Simulation summary

| crystal | system | method | remark | shortest bond length O-Al [Å] | longest bond length O-Al [Å] | bond length O-Al (to the adsorbate) [Å] |
|---|---|---|---|---|---|---|
| hydroxylated (0001) surface of α-Al2O3 with a bridging OH density of 15.3 nm⁻² | surface O atom (bonded to 2 Al, and to Al of the adsorbate; level with the adsorbate-free surface's top heavy atom) beside the adsorbed product of the step O-AlMeCl* + O3 → O-AlCl(CH2-OOOH)* (earlier: AlMe2Cl monomer binds at O-H and loses Me as CH4), θ = 0.73 nm⁻² | r²SCAN+rVV10 | the product may have lower forms | 1.79 | 1.88 | 1.73 |